DFT results

MnCr3Si4 in R3, no. 146, ε_biax = +1.6% in the (0001) plane, all other strains zero by DFT-PBE (remark: doubtful) → magnetic moment 0.4 μB per atom
Li3Fe3Se4 in Cm, no. 8, using the Fe3Cu3Se4 cell parameters by DFT-PBEsol → magnetic moment 0.8 μB per atom
NiCo3Fe4 in P4/mmm, no. 123 by PW91 → magnetic moment 2.1 μB per atom
VPtSe4 in C2/m by vdW-DF-cx → magnetic moment 0.2 μB per atom
VZrHf2Se8 in P-3m1, no. 164 by PBE+rVV10L → magnetic moment 0.1 μB per atom
NiCoMn2Ge2 in P-6m2, no. 187 by DFT-r2SCAN → magnetic moment 1.3 μB per atom
O3-type CrKO2 by WC+U (remark: not the ground state) → magnetic moment 0.8 μB per atom
TiTaO4 in P-421m by DFT (LDA) → magnetic moment 0.1 μB per atom